Calculated properties

Crystal	Space group	System	Method	Remark	Result
InGaZnO4	P2/m	Li on Zn's site next to N on O's site, with its cations ordered, on the O site with 2 Ga + 2 Zn neighbours at a mean 2.03 Å, net spin 0 μB at charge 0 and 1 μB at charge -1, in a metastable form at charge 0	DD-r2SCAN	one charge is never the lowest (negative U); a lower electronic state was found	transition level above valence band (0/-1) 0.58 eV; transition level below conduction band (0/-1) 3.50 eV
Ta	Im-3m	K migration by the vacancy mechanism, on Ta's site, paired with a vacancy of Ta	r²SCAN	-	Bader charge of K (in the lowest state) 0.47 e; magnetic moment of K (in the lowest state) 0 μB; relaxation volume (in the lowest state) 1.5 Å³; shortest K-Ta distance (in the lowest state) 2.91 Å
amorphous InGaZnO_x (In/Ga/Zn molar ratio 4/1/1)	-	In atom (bonded to 6 O; 3.79 Å from the defect) at interstitial H (charge -1; as H on metal; nearest metals Zn at 1.6 Å, In at 1.9 Å, Ga at 2.8 Å, In at 2.9 Å and Ga at 3.0 Å)	HSE06 on r2SCAN geometries	such values missed their lab check, which had only other elements; a learned potential made the glass; usually not the lowest form at this charge; includes a lasting rearrangement of the glass	quadrupole coupling C_Q of ¹¹⁵In -234 MHz
H-capped Si(110) with H bonded 1:1 to the top-layer Si atoms	-	F atom (bonded to Si of the surface; one of 3 alike) of reacted ClF3 (split into Cl (on Si) and 3 × F (on Si)), coverage 0.80 per nm²	r2SCAN on r2SCAN+rVV10 geometries	other products may be lower	Bader charge of F (ground state) -0.84 e; Bader charge of F (with the core hole, counting its charge) -0.03 e; adsorbate's gain of Bader electrons with the core hole (which overstates the charge transfer) 0.14; range of the initial-state F 1s shifts over the like atoms (highest less lowest) 0.12 eV
diamond-cubic Ge	Fd-3m	Ta on Ge's site, charge +1, Ta relaxed off the site, like an interstitial beside a vacancy, no free-carrier scattering	HSE06 (partly with r2SCAN force constants) + T-matrix and Boltzmann transport	the same calculation in r2SCAN missed its lab check on dopants that give free carriers; from a small supercell, whose images affect the defect strongly	lattice thermal conductivity at 300 K (1e17 defects/cm³) 66.3 W/(m K); lattice thermal conductivity at 300 K (1e18 defects/cm³) 64.9 W/(m K); lattice thermal conductivity at 300 K (1e19 defects/cm³) 55.2 W/(m K); lattice thermal conductivity at 300 K (1e20 defects/cm³) 30.5 W/(m K)
pristine Pt(111)	-	ordered monolayer of the phosphonic acid C10H6F17O3P (R-PO(OH)2 → RPO3* + H2, R = 1H,1H,2H,2H-perfluorodecyl), 3.75 molecules per nm², 1 per cell	rev-vdW-DF2	this kind of calculation missed its lab check; such changes were mostly too negative	change in work function on coating 0.59 eV
*CH₃CH₂I → *CH₃CHI + *H on Mo(110) predosed with iodine to 5.3 atoms nm⁻²	-	1.12 nm² cell	rev-vdW-DF2	not checked against measurements; the layer rearranges into a higher form than its reference, and a lower one may exist	reaction energy (each species adsorbed separately) 0.47 eV
polar orthorhombic (Pca21) Hf₀.₅Zr₀.₅O₂ with Lu on 6.25% of the cation sites and compensating vacancies on 1.56% of the O sites	-	clamped to the polar phase's (001) plane at +2% biaxial strain, in its own lowest orientation, one quasi-random Hf15Zr15Lu2O63 cell	r²SCAN	not checked against measurements	shortest edge of the pseudocubic cell 5.007 Å; middle edge of the pseudocubic cell 5.163 Å; longest edge of the pseudocubic cell 5.377 Å
amorphous Zn2SiO4	-	reaction Zn-O + HCl → Zn-Cl + H-O of one molecule with one Zn-O bond, at one 2.04 Å bond picked for a low transition state, with the attacked Zn bonded to 5 O, and the leaving O to 1 Si and 2 Zn at angles of 104° and 125° to the bond	PBE0-D3(BJ) on r2SCAN+rVV10 geometries	a learned potential made the glass; the molecule falls apart with no barrier	computed gap of the cell at Γ (in the product) 4.81 eV
the gas-phase reaction WCl5(NMe2) → WCl5 + NMe2	-	-	a collision-limit estimate on PBE0-D3(BJ)	not checked against measurements; spin-orbit coupling is treated only roughly	log10 of an upper bound on the high-pressure rate constant in s⁻¹ (200 °C) -2.1; log10 of an upper bound on the high-pressure rate constant in s⁻¹ (300 °C) 1.6
amorphous InGaZnO_x (In/Ga/Zn molar ratio 3/1/1)	-	O atom (bonded to 2 In and 2 Zn; 2.61 Å from the defect) at interstitial H (charge -1; as a hydroxyl; nearest metals Zn at 2.3 Å, In at 2.5 Å, Zn at 2.5 Å, In at 2.7 Å and In at 3.0 Å)	HSE06 on r2SCAN geometries	such values missed their lab check; a learned potential made the glass; metals trap two of the electrons, and in HSE06 such forms are almost never as stable as charge +1	quadrupole coupling C_Q of ¹⁷O 2.90 MHz
initially bare GaN(10-10), after replacing 2 N by 3 O at 1.0 places per nm²	-	0.99 nm² cell	HSE06//r2SCAN+rVV10	-	shift of the vacuum level from the unmodified surface (against the potential deep in the slab) 0.53 eV
Ga₂O₃ (amorphous)	-	O atom (bonded to 4 Ga; 3.95 Å from the defect) at an O vacancy (charge 0; the missing O was bonded to 4 Ga; nearest metals Ga at 1.2 Å, Ga at 1.7 Å, Ga at 2.2 Å, Ga at 2.5 Å and Ga at 3.5 Å)	r²SCAN	such values missed their lab check; a learned potential made the glass	quadrupole coupling C_Q of ¹⁷O 2.99 MHz; field-gradient asymmetry η 0.67
F₂ adsorbate on the clean (110) face of rutile-structured SnO₂	-	coverage 0.78 per nm², reacted: split into 2 × F (on Sn), 1 F-F bond opened	r2SCAN+rVV10	-	net Bader charge on the adsorbate's original atoms -1.47 e; vacuum level shift on adsorption 0.32 eV
Ru(0001) + 1/4 ML O (hcp hollows, 2×2)	-	band of the Mo-Cl stretch of Cl bonded to Mo and Ru (one mode per cell) at the reacting site after the step MoO2Cl2 → MoO2Cl* + Cl*, 1.0 nm² cell	rev-vdW-DF2	not checked against measurements; the product may have lower forms	infrared intensity (per cell, field normal to the surface) 0.8 km/mol
β-Si₃N₄(0001) functionalized with 6.0 NH₂ and 6.0 NH per square nanometer	-	reaction Ta-N-H* + AlMe3 → Ta-N-AlMe2* + CH4 (next cycle's ligand exchange; following N-H* + TaCl5 → N-TaCl4* + HCl and then N-TaCl4* + NH3 → N-TaCl3(NH2)* + HCl and then N-TaCl3(NH2)* + NH3 → N-TaCl2(NH2)2* + HCl and then N-TaCl2(NH2)2* + NH3 → N-TaCl(NH2)3* + HCl and then N-TaCl(NH2)3* + NH3 → N-Ta(NH2)4* + HCl; the grafted Ta is bonded to one NH of the surface), 1.50 nm² cell	RPBE//r2SCAN+rVV10	r2SCAN+rVV10 missed its lab check on barriers	activation barrier (largest rise from a minimum to a saddle) 1.32 eV; transition-state energy (relative to the separated reactants) 0.65 eV; reverse barrier (from the adsorbed products) 2.28 eV
uncovered (111) face of CoSi₂ with a terminal silicon–cobalt–silicon trilayer	-	surface Si atom (bonded to 3 Co and 3 Si, and to O of the adsorbate; 0.1 Å below the adsorbate-free surface's top heavy atom) beside intact adsorbed tBuOH, coverage 0.91 per nm²	r2SCAN ΔSCF on r2SCAN+rVV10 geometries	its lab check passed, but had no case like this	core-level Si 2p3/2 binding energy (from the Fermi level, calibrated to one measured line) 99.65 eV; core-level Si 2p3/2 binding-energy shift (relative to the substrate's own line) 0.27 eV; initial-state part of the Si 2p3/2 shift (relative to the substrate's own line) 0.34 eV; final-state (screening) part of the Si 2p3/2 shift (relative to the substrate's own line) -0.07 eV
a-InGaO (In:Ga = 1:2)	-	O atom (bonded to 1 In and 2 Ga; 2.81 Å from the defect) at interstitial H (charge +1; as a hydroxyl; nearest metals Ga at 2.3 Å, In at 2.7 Å, Ga at 3.1 Å, In at 3.3 Å and Ga at 3.3 Å)	r²SCAN	not checked against measurements; a learned potential made the glass; without the cell's charged background, about 0.2 eV higher per unit of positive charge; with the core hole its sign may differ	initial-state O 1s binding-energy shift (relative to its element's mean in the defect-free film) -0.01 eV; initial-state O 1s binding-energy shift (relative to the same atom without the defect) 0.11 eV
O vacancy decorated with 2 H atoms near the amorphous La₂O₃/amorphous HfO₂ interface	-	0.5 Å into the amorphous HfO2 from interface 1	HISS	one site in one model; includes a wider rearrangement of the stack; the same calculation in HSE06 missed its lab check	transition level above valence band of amorphous La2O3 (+2/0) 3.58 eV
hydroxylated anatase TiO2(001), with 4.7 terminal OH per nm²	-	reacted NF3 (split into NO (with O from the slab, with no bond to the surface) and 3 × F (on Ti)), coverage 0.78 per nm²	r2SCAN on r2SCAN+rVV10 geometries	the real surface's full reconstruction is left out; other products may be lower	shift of the vacuum level by the adsorbate (relative to the adsorbate-free surface) -0.73 eV
corundum (Al₂O₃)	-	C_Al–Si_Al pair, in its lowest form at each charge	r²SCAN	not checked against measurements	lowest principal value of the elastic dipole (positive if it expands the crystal) (charge +2, Fermi level at the valence band top) -12.3 eV; middle principal value of the elastic dipole (positive if it expands the crystal) (charge +2, Fermi level at the valence band top) -12.3 eV; highest principal value of the elastic dipole (positive if it expands the crystal) (charge +2, Fermi level at the valence band top) 17.3 eV
clean AlAs(001) c(4×4)β	-	reaction GaCH3(g) → GaCH3* (adsorption of a growth species), 1.28 nm² cell	r2SCAN+rVV10	a bond of the slab itself opens	change in the cell's outward dipole (with the molecule adsorbed, from the slab before adsorption) 0.03 e Å
TiSi	Pnma	K impurity, rich limits set by the pure elements or spontaneous vacancies, ignoring other compounds	r²SCAN	this method missed its lab check; this route is in doubt	equilibrium activation energy of diffusion by Si vacancies, from its most stable site (Ti-rich) 1.96 eV; equilibrium activation energy of diffusion by Si vacancies, from its most stable site (Si-rich) 5.82 eV
ZB GaAs	-	Au_Ga defect, net spin 1 μB at charge -1 and 0 μB at charge -2	HSE	from an extrapolated curve; such barriers missed their lab check, and real ones can be far lower	classical capture barrier from the configuration-coordinate curves (hole capture at charge -2) 0.86 eV